DFT results

r²SCAN with semicore states gives an O atom (bonded to 1 In and 2 Ga at 1.85 to 2.10 Å) in low-density a-InGaZnO4 (ρ = 4.75 g/cm³) (quenched, defect-free, sample ID 1) (remark: such values missed their lab check; a learned potential made the glass) a ¹⁷O C_Q of 6.05 MHz. harmonic transition-state theory on optB88-vdW//rev-vdW-DF2 gives the step in which adsorbed CH2CCH and adsorbed O react to give adsorbed CH2CC and adsorbed OH on Mo(111) (remark: the same calculation in rev-vdW-DF2 missed its lab check on barriers) a log10 of the forward reaction rate per site in s⁻¹ at unit coverages and 200 °C of -0.8, a log10 of the forward reaction rate per site in s⁻¹ at unit coverages and 300 °C of 1.6, a log10 of the forward reaction rate per site in s⁻¹ at unit coverages and 400 °C of 3.3 and a base-10 logarithm of the per-site reverse rate constant in s⁻¹ at 300 °C and unit coverages of 3.4.